When rhombohedral Ag(0001) surface (No. 166) (thickness t = 4.7 Å) is calculated with DFT-PBEsol (remark: doubtful), the D(E) averaged from about 0.2 eV below to about 0.2 eV above EF is 0.299 states/eV per atom. When orthorhombic Nb2V2CN3(100) surface (No. 44) (thickness t = 4.3 Å) is calculated with DFT-r2SCAN (remark: doubtful: the cell isn't fully relaxed), the D(E) averaged from about 0.2 eV below to about 0.2 eV above EF is 0.892 states/eV per atom. When the (001) surface of MnGe (P213) (6.9 Å film) is calculated with DFT (LDA), the D(E) averaged from about 0.2 eV below to about 0.2 eV above EF is 0.703 states/eV per atom, the spin polarisation in the vicinity of the Fermi level is -22.07 % and the largest local spin magnetic moment μ_spin is 2.474 Bohr magnetons. We ran DFT-PBE on tetragonal YNi2B2C(100) surface (No. 139) (thickness t = 7.0 Å) and found that its D(E) averaged from about 0.2 eV below to about 0.2 eV above EF is 0.473 states/eV per atom.